{"compound": "LiYPtGe", "space_group": "F-43m", "method": "HSE06 hybrid DFT", "calculated E_g [eV]": 1.12}
{"compound": "MoO₂", "space_group": "Fm-3m, no. 225", "system": "(110)-oriented surface, 8.7 Å film", "method": "HSE06 hybrid DFT", "remark": "doubtful: two programs disagree under PBEsol", "magnetization M [μ_B/atom]": 0.67}
{"compound": "Co₃Nb₂Ru", "space_group": "P6₃/mmc, no. 194", "method": "r2SCAN meta-GGA", "mean atomic volume [Å³ per atom]": 13.5}
{"compound": "CaFePN", "space_group": "P4/nmm", "system": "(100) surface, 3.6 Å film", "method": "r²SCAN+SOC", "remark": "doubtful: it includes the strain energy of another functional's geometry", "surface energy per unit area [J/m²]": 1.64}
{"compound": "CaClFeO₂", "space_group": "C2/m, no. 12", "method": "r2SCAN meta-GGA", "remark": "not the ground state", "maximum atom-resolved spin moment [μ_B]": 3.925}
{"compound": "Fe3Co2Ni3", "space_group": "P4mm", "method": "r2SCAN meta-GGA", "density of states within about 0.4 eV of the Fermi energy [states/eV per atom]": 0.790, "spin polarization ratio near the Fermi energy [%]": -65.54, "maximum atom-resolved spin moment [μ_B]": 2.856}
{"compound": "Co₄PdSc₅", "space_group": "P4/mmm, no. 123", "system": "(110)-oriented surface, 6.5 Å film", "method": "r2SCAN meta-GGA", "average distance from each atom to its closest neighbor [Å]": 2.628, "distance between the top and bottom atomic planes of the slab [Å]": 4.606, "min. internuclear distance [Å]": 2.509}
{"compound": "GePdZr", "space_group": "Cmc2₁, no. 36", "method": "r2SCAN meta-GGA", "density of states within about 0.4 eV of the Fermi energy [states/eV per atom]": 0.258}